When the etch step (*O)Si(OH)3 + H2O(g) + NH3(g) → *OH + NH3(g) + Si(OH)4(g) (H2O breaking the last Si-O back bond, with NH3 as the proton's relay; once the site has reacted with 1 H2O) on α-quartz SiO2(0001) surface with 9.7 geminal OH groups per nm² (1.44 nm² surface cell) is calculated with HSE06-D3(BJ)//r2SCAN+rVV10 with a CCSD(T) cluster correction (remark: not checked against measurements; other bonds change too), the reaction energy from separated reactants to separated products is 0.86 eV, the reaction energy from separated reactants to adsorbed products is -0.53 eV and the energy change on desorption of both gaseous product molecules is 1.39 eV.
When the reaction Al-O + NH3 → Al-NH2 + H-O of one molecule with one Al-O bond in amorphous Al2O3 (at one 1.83 Å bond picked for a low transition state, with the attacked Al bonded to 5 O, and the leaving O to 3 Al at angles of 118° and 148° to the bond) is calculated with PBE0-D3(BJ) on r2SCAN+rVV10 geometries (remark: not checked against measurements; a learned potential made the glass; other bonds change too; the search is unsure in glasses with a metal; includes a lasting rearrangement of the glass), the relative energy ΔE of the reactant complex (free gas + empty glass = 0) is -0.55 eV.
When CH3 adsorbed on Co/Si-terminated CoSi(100) (surface cell area 1.17 nm²) is calculated with rev-vdW-DF2, the electron work function at a surface coverage of 6.8 nm⁻² is 4.32 eV, the mean atoms-in-molecules (Bader) net charge per adsorbate at 6.8 per square nanometre is -0.54 e, the electron work function at a surface coverage of 8.5 nm⁻² is 4.47 eV, the mean atoms-in-molecules (Bader) net charge per adsorbate at 8.5 per square nanometre is -0.48 e, the electron work function at a surface coverage of 10.2 nm⁻² is 4.56 eV and the mean atoms-in-molecules (Bader) net charge per adsorbate at 10.2 per square nanometre is -0.43 e.
We ran r2SCAN on polar orthorhombic (Pca21) ZrO2 with Al on 6.25% of the cation sites, Ga on 6.25% of the cation sites and compensating vacancies on 3.12% of the O sites (stress-free, one quasi-random Zr28Al2Ga2O62 cell, uniform polarization reversal with oxygen crossing the cation planes, through Pbcm) (remark: the same calculation in r2SCAN+rVV10 missed its lab check; the polar phase is strongly distorted; includes an atom's hop to another site; real films switch at far lower fields) and found that its forward intrinsic coercive field (maximum-slope estimate from the switching path) is 22.4 MV/cm and its ideal coercive field from the steepest point of the switching energy profile, backward is 12.9 MV/cm.
When the reaction SiH3CH3(g) → SiH3* + CH3* (dissociative adsorption) at the two atoms of one dimer (bare Si and bare Si) on Si(001)-(2×1) with all other surface sites capped by H (2.36 nm² surface cell) is calculated with transition-state theory on rev-vdW-DF2//r2SCAN+rVV10 (remark: r2SCAN+rVV10 missed its lab check on barriers), the log10 of the rate coefficient in s⁻¹ for crossing the barrier out of the adsorbed state at 800 °C is 6.8 and the log10 of the rate coefficient in s⁻¹ for crossing the barrier out of the adsorbed state at 1000 °C is 7.7.
We ran r2SCAN+rVV10 on the reaction CH3Cl(g) → CH3* + Cl* (dissociative adsorption; CH3 goes to the Si atom and Cl to the C atom) at an atom of a step's edge and the lower terrace's nearest (bare Si and bare C) on otherwise hydrogen-covered (000-1) face of 4H-SiC with bilayer steps (2.62 nm² surface cell) (remark: not checked against measurements) and found that its reactant adsorption energy (negative if bound) is -0.68 eV, its reaction energy from separated reactants to product is -2.59 eV and its ΔE_rxn from the separated reactants to the product, at the most favourable site found is -3.74 eV.
When Si (Fd-3m) with B on 1.85% of the Si sites (9.2×10²⁰ cm⁻³) (periodic array of neutral dopants, at the undoped r2SCAN lattice, no spin-orbit coupling) is calculated with LAK on r2SCAN geometries (remark: not checked against measurements), the hole Fermi energy E_v − E_F of the undoped host at equal hole density in the rigid-band approximation is 0.283 eV and the N(E_F) of the undoped host with rigid bands at the same hole concentration is 5.2e+21 per eV per cm³.
We ran LC-ωPBE-D3(BJ)/SMD//B3LYP-D4 on Ge–O hydrolysis (cluster: Ge(OH)3-OGeH3, model for: GeO2, reagent and solvent: water) (neat H₂O, 3 added explicit H₂O, associative route other than the lowest-lying one located) (remark: this method missed its lab check) and found that its Gibbs free energy of activation ΔG‡ at 25 °C for the greatest climb from the reactants or any previously reached minimum is 68.0 kJ mol⁻¹.
When gaseous AlCl3 (name: aluminium trichloride) is calculated with ωB97X-D3(BJ), the ZPE is 0.134 eV.
When the reaction Al(Me-amd)* → Al* + Me-amd* on Al/Ni-terminated NiAl(110) (Me-amd: N,N'-dimethylacetamidinate) is calculated with harmonic transition-state theory on RPBE//rev-vdW-DF2 (remark: the saddle has no imaginary mode on a rigid slab; DFT didn't follow the whole path), the log10 of the rate constant of the forward reaction in s⁻¹ at 200 °C is -11.2, the log10 of the rate constant of the forward reaction in s⁻¹ at 300 °C is -7.5, the log10 of the rate constant of the forward reaction in s⁻¹ at 400 °C is -4.8 and the log10 of the reverse reaction rate per site in s⁻¹ at unit coverages and 300 °C is 8.2.
We ran LDA on rutile TiO2 with 1 Si for Ti in 8 formula units ((101) film clamped to the lattice of SnO2, space group P1, the ideal rutile cell's axes) (remark: the same calculation in PBEsol on the r2SCAN+rVV10 structure missed its lab check) and found that its optical relative permittivity parallel to a is 5.81, its relative permittivity at optical frequencies for E ∥ b is 5.77 and its ε_∞ (E ∥ c) is 7.63.
We ran HSE06 on r2SCAN+rVV10 geometries on antipolar orthorhombic (Pbca) Hf0.5Zr0.5O2 with Gd on 6.25% of the cation sites and compensating vacancies on 1.56% of the O sites (clamped to the polar phase's (001) plane at +3% biaxial strain, in its own lowest orientation, one quasi-random Hf15Zr15Gd2O63 cell) (remark: not checked against measurements; 4f levels left out) and found that its calculated band-gap energy (counting any defect levels) is 5.08 eV.
When the reaction TiCpCl3* → TiCl3* + (Cp)* on Al-terminated Al3Ti(110) is calculated with harmonic transition-state theory on optB88-vdW//rev-vdW-DF2 (remark: the same calculation in rev-vdW-DF2 missed its lab check on barriers; only an estimate, as no saddle converged), the log10 of the rate constant of the forward reaction in s⁻¹ at 200 °C is 5.4, the log10 of the rate constant of the forward reaction in s⁻¹ at 300 °C is 6.6, the log10 of the rate constant of the forward reaction in s⁻¹ at 400 °C is 7.4, the log10 of the reverse reaction rate per site in s⁻¹ at unit coverages and 300 °C is 4.0 and the log10 of the reactive sticking probability at 300 °C is -1.3.
When tetragonal PbTiO3 with Bi replacing Pb at the 180° domain wall on (100) (coherently strained on SrTiO3, defect in the +1 charge state at (0, 0, 0) of the non-polar reference cell, areal defect density on the wall 1/65 Å⁻², flat-wall migration) is calculated with PBEsol on r2SCAN+rVV10 geometries (remark: not checked against measurements), the E_b of the pristine domain wall (same wall area) is 0.317 eV.
When an isolated pair of neutral Br and Cd atoms (lowest electronic state found, positive if the Cd end is positive) is calculated with scalar-relativistic r2SCAN, the μ(R = 1.3 Å) is -0.61 D, the μ(R = 1.4 Å) is -0.44 D, the μ(R = 1.5 Å) is -0.26 D, the μ(R = 1.6 Å) is -0.06 D, the μ(R = 1.8 Å) is 0.43 D and the μ(R = 2 Å) is 1.10 D.
When Zn5Y in P6/mmm, no. 191 (after r2SCAN structural relaxation) is calculated with LAK + Boltzmann transport with a constant mean free path (remark: the same calculation in r2SCAN missed its lab check), the ordinary R_H at 295 K (H ∥ a, low-field limit, negative if electron-like) is 2.01 ×10⁻¹⁰ m³/C, the ordinary weak-field Hall coefficient at 295 K with the field along the c axis (negative for electron-like carriers) is 2.04 ×10⁻¹⁰ m³/C and the ordinary Hall coefficient R_0 in the weak-field limit at 295 K, averaged over directions (negative for electron-like carriers) is 2.02 ×10⁻¹⁰ m³/C.
We ran LAK on r2SCAN geometries on an O atom (bonded to 1 In, 2 Ga and 1 Zn; 3.56 Å from the defect) at interstitial H (charge +1; as a hydroxyl; nearest metals Ga at 2.6 Å, Zn at 2.7 Å, In at 2.7 Å, In at 3.0 Å and In at 3.0 Å) in amorphous phase of InGaZnO4 (270 K/ps quench) (remark: such values missed their lab check; a learned potential made the glass; includes a lasting rearrangement of the glass; the sign means little, as η is near 1) and found that its NQCC C_Q for ¹⁷O is 1.91 MHz.
We ran HSE06 on r2SCAN geometries on an O atom (bonded to 4 In; 3.64 Å from the defect) at an O vacancy holding one H (charge -1; as H on metal; the missing O was bonded to 4 In; nearest metals Ga at 1.6 Å, In at 2.2 Å, In at 2.3 Å, In at 2.6 Å and In at 3.7 Å) in a-InGaO (In:Ga = 3:1) (remark: such values missed their lab check; a learned potential made the glass; it may ionize in a larger cell; metals trap two of the electrons, and in HSE06 such forms are almost never as stable as charge +1) and found that its NQCC C_Q for ¹⁷O is 2.83 MHz.
When the aqueous half-reaction [RuF3(OH)2(H2O)]⁻ + e⁻ ⇌ [RuF3(OH)2(H2O)]²⁻ is calculated with PBE0-D3(BJ)/SMD//B3LYP-D4 with no outer waters and a literature proton hydration energy (remark: the same calculation in ωB97M-V/SMD missed its lab check; the method's mean absolute error on like measurements is 0.38 V), the standard reduction potential vs. SHE is -0.48 V.
When the reaction SiHCl3(g) → SiHCl2* + Cl* (dissociative adsorption) at the two atoms of one dimer (bare Ge and bare Ge) on otherwise H-covered Ge0.875Sn0.125(001)-2×1, strained to the lattice of Ge (−1.9%) (2.56 nm² cell) is calculated with transition-state theory on RPBE//r2SCAN+rVV10 (remark: r2SCAN+rVV10 missed its lab check on barriers; a barrierless path may exist; one random arrangement of the alloy), the log10 of the reaction rate per free site in s⁻¹ from the gas at 1 Torr and 300 °C is -6.5, the log10 of the reaction rate per free site in s⁻¹ from the gas at 1 Torr and 400 °C is -5.4 and the log10 of the reaction rate per free site in s⁻¹ from the gas at 1 Torr and 500 °C is -4.6.
When the reactant complex (RC) of HF(g) + cyclo[NHSiH2NHSiH2](g) → NH2SiH2NHSiH2F(g) (singlet; second reactant: a molecular model of a silazane ring of two Si; surface modeled: silicon nitride) is calculated with ωB97X-D3(BJ) (remark: a structure keeps a stray imaginary mode), the ΔS with respect to the free reactants at 298 K and 1 bar is -121.5 J/(mol K).
We ran scalar-relativistic LDA on an isolated Li⁰–Ca⁰ atom pair (lowest-lying state found, classical elastic scattering, repulsive part of the interaction, vs. relative kinetic energy) (remark: not checked against measurements) and found that its diffusion cross section at 100 eV is 1.70 Å², its diffusion cross section at 300 eV is 0.757 Å², its diffusion cross section at 1000 eV is 0.287 Å² and its diffusion cross section at 3000 eV is 0.0959 Å².
When the aqueous cleavage of the Si-F bond of SiH2(SiH3)-F (a cluster model of silicon after a halogen's etch) by OH⁻ (3 further explicit waters, etchant at 1 mol/L, associative path) is calculated with LC-ωPBE-D3(BJ)/SMD//B3LYP-D4 (remark: this method missed its lab check), the relative Gibbs energy of the pre-reactive complex (25 °C, separated reactants as zero) is 36.7 kJ mol⁻¹, the Gibbs free energy of the intermediate (adduct) relative to the separated reactants at 25 °C is -16.8 kJ mol⁻¹, the free energy of the second transition state (Si–F bond breaking) relative to the isolated reactants at 25 °C is -10.2 kJ mol⁻¹ and the G(product complex) − G(separated reactants) at 25 °C is -32.2 kJ mol⁻¹.
We ran HSE06 ΔSCF on r2SCAN+rVV10 geometries on a B atom (in BCl2; bonded to 2 Cl, and to Ge of the surface) of reacted BCl3 (split into BCl2 (on Ge) and Cl (on Ge)) on Ge(100)-p(2×2) (clean, buckled dimers) (adsorption density 0.78 nm⁻²) (remark: not checked against measurements; other products may be lower; less sure, as electrons probably drifted into a level that the hole pulls down) and found that its B 1s core-level shift with respect to B bound to 3 Cl atoms in gaseous BCl3 is -4.00 eV.